Calculated properties

| formula | space group | case | functional | result |
|---|---|---|---|---|
| ordered Cd0.5Zn0.5Se | P-4m2 | - | hybrid DFT (HSE06) | E_form -0.80 eV atom⁻¹ |
| In2MgY3 | P-3m1 | - | DFT (r2SCAN) | plasma frequency anisotropy ωp,mid/ωp,max along the principal axes 0.61; solar absorptivity of a planar surface 44 %; T_vis (daylight, 10 nm thick film) 21 %; plasmonic figure of merit −ε′/ε″ at 633 nm 0.07; reflectance (633 nm) 59 %; reflectance contrast between polarisations at 633 nm 1 points |
| GaHf2N | P6_3/mmc | temperature: 300, mass of: Ga, mass: 7.0 | Boltzmann equation in r2SCAN+rVV10, with Ga's mass set to 7 | mean relative phonon linewidth at room temperature (BTE, r2SCAN, one element's mass changed) 0.27 %; share of κ_lat due to interband phonon tunnelling at room temperature (r2SCAN, Boltzmann equation, mass substitution on one element) 0.05 %; relative weight of four-phonon processes in the scattering of heat-conducting phonons at room temperature after changing the mass of one atomic species (r2SCAN Boltzmann transport) 14.4 %; phonon mean free path at 50% cumulative lattice thermal conductivity at room temperature (BTE, r2SCAN, one element's mass changed) 148.0 nm |
| MoGeSi | P4/nmm | - | phonons alone in r2SCAN, at 300 K | electron MFP at room temperature from r²SCAN 31.7 nm |
| AlInCu2Se2S2 | P1 | - | hybrid DFT (HSE06) | theoretical direct band gap 1.77 eV; density 4.71 g/cm3; ΔE vs. competing phases 40 meV atom⁻¹ |
| PbNiB2O6 | R-3 | - | Meep, on r2SCAN+U with the gap of HSE06 | WGP extinction ratio at 248 nm 10.6 dB; wire-grid transmission for the passed polarisation at 248 nm 64 % |
| Mg4La3Si4 | Immm | (110) face | DFT (r2SCAN) | workfunction 2.61 eV |
| anti-CdI2-type Ta2C | - | - | Ziman's formula (on r2SCAN's electron-phonon coupling, with PBEsol's spin-orbit correction) | phonon-limited TCR at room temperature (r2SCAN, including any SOC correction) 0.411 % per K |
| BaH2O | P4/nmm | - | r2SCAN, from the elastic constants | compressional wave speed in the polycrystal 4.15 km/s; shear-wave speed in the polycrystal 2.31 km/s; θD from the elastic constants Cij 313 K |
| TiNa2Rb2O4 | I-42m | - | DFT (r2SCAN) | volume per atom 21.1 Å3/atom |
| BaLiSb | P6_3/mmc | (10-10) face | DFT (r2SCAN) | specific surface energy 0.50 J/m² |
| LiRbO | Pnma | - | optB86b-vdW | magnetic moment 0.00 μB per atom |